Ta4AlW5 in P4/mmm, +1% biaxial strain in the (001) plane, other dimensions held by r2SCAN -> avg. NN distance r_NN 2.788 angstrom, minimum first-shell coordination distance d_min of W 2.706 angstrom, longest W–X distance (X = first-shell neighbor) 3.310 angstrom
SeTeZn2 in No. 115, +1.5% uniaxial strain along [001], other dimensions held by r2SCAN -> avg. NN distance r_NN 2.535 angstrom, minimum first-shell coordination distance d_min of Te 2.626 angstrom, longest Te–X distance (X = first-shell neighbor) 2.626 angstrom
Cd4SSe4Zn in No. 44, +4.5% shear strain between [100] and [010] by HSE06 -> avg. NN distance r_NN 2.579 angstrom, minimum first-shell coordination distance d_min of Cd 2.563 angstrom, longest Cd–X distance (X = first-shell neighbor) 2.648 angstrom
YZrF6 in Fm-3m, +1.5% uniaxial strain along [110], other dimensions held by r2SCAN -> avg. NN distance r_NN 2.116 angstrom, minimum first-shell coordination distance d_min of Zr 2.098 angstrom, longest Zr–X distance (X = first-shell neighbor) 2.113 angstrom
GaInN3Sc in No. 156, +1.5% uniaxial strain along [0001], other dimensions held by r2SCAN -> avg. NN distance r_NN 2.225 angstrom, minimum first-shell coordination distance d_min of In 2.307 angstrom, longest In–X distance (X = first-shell neighbor) 2.325 angstrom
SnCd4Se2Te3 in Cm, on the lattice of SnGe4Se2Te3 by PBEsol -> avg. NN distance r_NN 2.901 angstrom, mean bond length between the Cd site and its 6 nearest neighbours 2.916 angstrom
Al4GaPSb4 in No. 160, +3% biaxial strain in the (0001) plane, other dimensions held by r2SCAN -> avg. NN distance r_NN 2.622 angstrom, minimum first-shell coordination distance d_min of P 2.394 angstrom, longest P–X distance (X = first-shell neighbor) 2.617 angstrom
NY3Zn in No. 221, on the lattice of MgY3N by PBEsol -> avg. NN distance r_NN 2.611 angstrom, mean bond length between the Zn site and its 12 nearest neighbours 3.410 angstrom
NbPtSe8Sn2 in No. 10, on the lattice of NbSn2PtS8 by r²SCAN+D3(BJ) -> avg. NN distance r_NN 2.546 angstrom, mean bond length between the Se site and its 3 nearest neighbours 2.595 angstrom
Ba2CaSnTe4 in No. 10, on the lattice of Sr2CaSnTe4 by PBEsol -> avg. NN distance r_NN 3.177 angstrom, mean bond length between the Ba site and its 6 nearest neighbours 3.348 angstrom
NSeTiZr in No. 160, on the lattice of ZrTiCSe by PBEsol -> avg. NN distance r_NN 2.311 angstrom, mean bond length between the N site and its 6 nearest neighbours 2.219 angstrom
stannite copper manganese tin selenide, +2% biaxial strain in the (001) plane, other dimensions held by r2SCAN -> avg. NN distance r_NN 2.487 angstrom, minimum first-shell coordination distance d_min of Cu 2.451 angstrom, longest Cu–X distance (X = first-shell neighbor) 2.451 angstrom
CaGaH5 in No. 4 by r2SCAN (remark: doubtful) -> avg. NN distance r_NN 1.802 angstrom, minimum first-shell coordination distance d_min of H 1.556 angstrom
AgAlPdZr in No. 119, on the lattice of ZrRhPdAl by r2SCAN -> avg. NN distance r_NN 2.778 angstrom, mean bond length between the Ag site and its 12 nearest neighbours 2.836 angstrom
B2NP in No. 115, +2.4% biaxial strain in the (001) plane, other dimensions held by PBEsol -> avg. NN distance r_NN 1.759 angstrom, minimum first-shell coordination distance d_min of N 1.709 angstrom, longest N–X distance (X = first-shell neighbor) 1.709 angstrom
Al4S3Se in No. 8, on the lattice of Ga4SeS3 by r²SCAN+D3(BJ) -> avg. NN distance r_NN 2.330 angstrom, mean bond length between the Al site and its 4 nearest neighbours 2.400 angstrom
HfPt4Si2Y in No. 187, on the lattice of YHfPt4Ga2 by r2SCAN -> avg. NN distance r_NN 2.662 angstrom, mean bond length between the Si site and its 6 nearest neighbours 2.588 angstrom
wolframite-type indium orthovanadate, +3% biaxial strain in the (001) plane, other dimensions held by r2SCAN -> avg. NN distance r_NN 1.847 angstrom, minimum first-shell coordination distance d_min of In 2.115 angstrom, longest In–X distance (X = first-shell neighbor) 2.430 angstrom
La2ScInO6 in R-3, on the lattice of La2AlInO6 by HSE06 -> avg. NN distance r_NN 2.078 angstrom, mean bond length between the Sc site and its 6 nearest neighbours 2.017 angstrom
Ti5Cu in Cmmm, on the lattice of V5Cu by r2SCAN -> avg. NN distance r_NN 2.531 angstrom, average first-shell bond length around the Ti site 2.693 angstrom
Ba2SSe in No. 160, on the lattice of Sr2SSe by r2SCAN -> avg. NN distance r_NN 3.065 angstrom, mean bond length between the Ba site and its 6 nearest neighbours 3.092 angstrom
L12 FePt3 in Pm-3m, +1.6% biaxial strain in the (001) plane, other dimensions held by r2SCAN (remark: not the ground state) -> avg. NN distance r_NN 2.772 angstrom, minimum first-shell coordination distance d_min of Pt 2.772 angstrom, longest Pt–X distance (X = first-shell neighbor) 2.794 angstrom
Ga3Ge2O14SbSr3 in No. 150, +3% biaxial strain in the (0001) plane, other dimensions held by r2SCAN -> avg. NN distance r_NN 1.911 angstrom, minimum first-shell coordination distance d_min of Ga 1.849 angstrom, longest Ga–X distance (X = first-shell neighbor) 1.889 angstrom
CGa2Mn2Y in No. 123, -3% uniaxial strain along [100], other dimensions held by r2SCAN -> avg. NN distance r_NN 2.255 angstrom, minimum first-shell coordination distance d_min of Y 2.771 angstrom, longest Y–X distance (X = first-shell neighbor) 3.424 angstrom
BeZn4S4Te in R3m, -3.6% uniaxial strain along [11-20], other dimensions held by HSE06 -> avg. NN distance r_NN 2.283 angstrom, minimum first-shell coordination distance d_min of Be 2.071 angstrom, longest Be–X distance (X = first-shell neighbor) 2.322 angstrom
Ag2AuSn2 in No. 156, on the lattice of Pd2AuSn2 by r2SCAN -> avg. NN distance r_NN 2.689 angstrom, mean bond length between the Ag site and its 11 nearest neighbours 2.914 angstrom
HMo2 in No. 12, on the lattice of V2H by r2SCAN -> avg. NN distance r_NN 1.862 angstrom, average first-shell bond length around the Mo site 1.862 angstrom
BHf2Se MAX phase, on the lattice of Hf2CSe by r2SCAN -> avg. NN distance r_NN 2.434 angstrom, mean bond length between the B site and its 6 nearest neighbours 2.338 angstrom
BaHgGa2Al in I-4m2, on the lattice of BaZnGa2Al by r2SCAN -> avg. NN distance r_NN 2.774 angstrom, mean bond length between the Hg site and its 4 nearest neighbours 2.692 angstrom
AlNi5 in No. 65, -4.5% uniaxial strain along [001], other dimensions held by r2SCAN -> avg. NN distance r_NN 2.410 angstrom, minimum first-shell coordination distance d_min of Ni 2.401 angstrom, longest Ni–X distance (X = first-shell neighbor) 2.502 angstrom
Zr3S2Se4 in P-3m1, on the lattice of Pt3S2Se4 by r²SCAN+D3(BJ) -> avg. NN distance r_NN 2.581 angstrom, mean bond length between the Zr site and its 6 nearest neighbours 2.581 angstrom
Sc2C in R-3m, on the lattice of Y2C by r2SCAN -> avg. NN distance r_NN 2.401 angstrom, mean bond length between the Sc site and its 3 nearest neighbours 2.401 angstrom